Calculated properties

formula & space group & case & method & remark & result \\
\hline
orthorhombic YTiAu$_6$ & Pmm2, no. 25 & - & MS0 & - & electronic density of states near the Fermi level (within about 0.4 eV) 0.454 states/eV per atom \\
trigonal PtCoGe (11-20) surface & P3m1, no. 156 & film thickness 6.1 Å & DFT-HSE06 & - & magnetic moment per atom 0.62 μB per atom \\
monoclinic ScCuSnS$_3$ & P2$_1$/m, no. 11 & Cd at the Cu position, 1-in-6 replacement & DFT-PBEsol & - & substitution energy E$_{sub}$ 1.31 eV \\
orthorhombic ordered Sn$_{0.5}$Ge$_{0.5}$O$_2$ & Pmmm, no. 47 & Sb at the Sn position (site 2 of 2), 1-in-6 replacement & r2SCAN+SOC & doubtful & substitution energy E$_{sub}$ 1.98 eV \\
trigonal K$_2$BaTa$_3$O$_9$ & P-3m1, no. 164 & W at the Ta position (site 2 of 2), 1-in-6 replacement & DFT-r2SCAN & - & substitution energy E$_{sub}$ 2.99 eV \\
rhombohedral Sc$_4$AgZn$_2$In & R-3m, no. 166 & Sn at the Zn position, 1-in-8 replacement & DFT-r2SCAN & - & electronic density of states near the Fermi level (within about 0.4 eV) 0.736 states/eV per atom \\
rhombohedral Cs$_4$AsI & R-3m, no. 166 & Te at the As position, 1-in-4 replacement & r2SCAN+D3(BJ)-ATM & - & calculated E$_{LUMO}$ − E$_{HOMO}$ 0.000 eV \\
InAl4P3As2 & Imm2 & - & DFT-PBEsol & - & atomic volume 22.3 A^3/atom \\
orthorhombic SrAu$_2$SnSe$_4$ (010) surface & I222, no. 23 & film thickness 19.7 Å & SOGGA & doubtful: it includes the strain energy of another functional's geometry & surface energy 0.37 J m-2 \\
Mg2Rh2Si & P4/mbm & neutral Rh vacancy, 40-atom cell, from the pure elements & optB88-vdW & doubtful: it includes the strain energy of another functional's geometry & formation energy 1.92 eV \\
hexagonal Sc$_5$Ge$_3$ & P6$_3$/mcm, no. 193 & - & HSE12s & - & electronic density of states near the Fermi level (within about 0.4 eV) 0.444 states/eV per atom \\
CoNi5Si6 & Pmm2 & neutral Si vacancy (site 4 of 6), 48-atom cell, from the pure elements & r2SCAN+rVV10 & doubtful: it includes the strain energy of another functional's geometry & formation energy 1.81 eV \\
tetragonal TaPO$_5$ & P4/nmm, no. 129 & neutral O self-interstitial, 28-site supercell, all Δμ = 0 relative to the elemental phases & DFT (LDA) & doubtful: it includes the strain energy of another functional's geometry & formation energy 1.18 eV \\
tetragonal La$_3$Si$_2$N$_3$O$_4$ & I-4m2, no. 119 & neutral interstitial Cu, 60-site supercell, all Δμ = 0 relative to the elemental phases & vdW-DF-cx & doubtful: it includes the strain energy of another functional's geometry & formation energy 5.23 eV \\
hexagonal HfTa$_2$Nb$_3$N$_6$ & P-6m2, no. 187 & Ti at the Ta position, 1-in-8 replacement & r2SCAN+D3(BJ) & - & electronic density of states near the Fermi level (within about 0.4 eV) 0.223 states/eV per atom \\
cubic Fr$_2$NiCl$_6$ (110) surface & Fm-3m, no. 225 & film thickness 10.9 Å & HISS+SOC & doubtful: it includes the strain energy of another functional's geometry & surface energy 0.10 J m-2 \\